TaFe4Hg in No. 216 by SOGGA11 -> net magnetization 1.05 Bohr magnetons per atom
V2FeCo in P4/mmm by BLYP+SOC -> net magnetization 0.63 Bohr magnetons per atom